Task: estimate the r2SCAN+U result for Pu3HgK2O12 [P-1].
Answer: electric field gradient (EFG) Vzz at mercury nuclei -58.3 ×10²¹ V/m², η of the EFG at Hg 0.33, modulus of the mercury nuclear quadrupole coupling e²Qq/h 546 MHz and position of the highest-frequency peak in the mercury NQR spectrum 278 MHz

Q: What does r2SCAN meta-GGA give for Au-197 Moessbauer spectrometry of Au2Pd3Ac [P6/mmm]?
A: The electric quadrupole splitting at the gold nucleus is -3.44 mm/s, the electric field gradient (EFG) Vzz at gold nuclei is -32.4 ×10²¹ V/m² and the η of the EFG at Au is 0.00.

Q: What does r2SCAN with HSE06 band edges give for Ti on Al's site in AgAlO2 [P63/mmc] (in equilibrium with the phases into which the crystal would decompose) (remark: further charges may be stable)?
A: The formation energy in the +1 charge state with the Fermi level at the valence band maximum is -0.54 eV.

Task: estimate the r2SCAN meta-GGA result for Y2C3N6 [C2/m].
Answer: electron polaron mass 2.0 m_0

Q: What does HSE06 + SOC give for electrons in cubic TiS2 [Fd-3m]?
A: The 600 K Seebeck coefficient when doped to 1e+18 carriers per cubic centimeter is -88 uV/K.

Task: estimate the r2SCAN+rVV10 result for the 189Os Mössbauer spectrum of Tl3OsBr2Cl6 [C2/m].
Answer: osmium nuclear quadrupole coupling e²Qq -5.09 mm/s, electric field gradient (EFG) Vzz at osmium nuclei -7.15 ×10²¹ V/m² and η of the EFG at Os 0.27

Q: What does r2SCAN + SOC give for YGdRb2S4 [P-3m1]?
A: The Gd orbital moment for magnetization along [0.06 0.12 1] is 0.018 μB and the mL(Gd) with spins along the a direction is 0.017 μB.

Q: What does r2SCAN + SOC give for FeMnB2 [Pmn2_1]?
A: The MCA constant is 0.11 MJ/m³, the MAE is 0.012 meV per magnetic atom, the μ₀H_K is 0.19 T, the magnetic hardness parameter κ is 0.25 and the upper bound on (BH)_max is 195 kJ/m³.

Task: estimate the r2SCAN meta-GGA result for Y8CuGa2 [C2/m].
Answer: ΔHf -0.3 eV per atom

Task: estimate the r2SCAN meta-GGA result for Au-197 Moessbauer spectrometry of Zn3Au2IrZr3 [P-62m].
Answer: electric quadrupole splitting at the gold nucleus 3.35 mm/s, electric field gradient (EFG) Vzz at gold nuclei 31.6 ×10²¹ V/m² and η of the EFG at Au 0.00

Q: What does r2SCAN + SOC give for Ti5MnS10 [P-3m1]?
A: The Mn orbital moment for magnetization along the c axis is 0.012 μB and the mL(Mn) with spins along the a direction is 0.013 μB.

Q: What does r2SCAN+rVV10 give for AuFr4I3 [Cmmm]?
A: The electric field gradient (EFG) Vzz at gold nuclei is -0.55 ×10²¹ V/m², the η of the EFG at Au is 0.86, the modulus of the gold nuclear quadrupole coupling e²Qq/h is 7.23 MHz and the position of the highest-frequency peak in the gold NQR spectrum is 4.04 MHz.

Q: What does r2SCAN meta-GGA give for FeNaIO6 [P312]?
A: The theoretical direct gap Eg^dir is 0.77 eV and the bandgap calculated with spin–orbit coupling (SOC) is 0.69 eV.

Task: estimate the r2SCAN+rVV10 with HSE06 band edges result for rhombohedral Bi2Te3 (0001) covered by tetragonal MgF2 (100).
Answer: VBM of MgF2 relative to Bi2Te3 -6.15 eV and CBM of MgF2 relative to Bi2Te3 3.40 eV

Task: estimate the r2SCAN+rVV10 result for Ta6TlCs2Cl18 [R-3].
Answer: net magnetization 0.0 Bohr magnetons per atom

Task: estimate the r2SCAN + SOC result for Mn6FeCo5 [Immm].
Answer: mL(Fe) with spins along the a direction 0.059 μB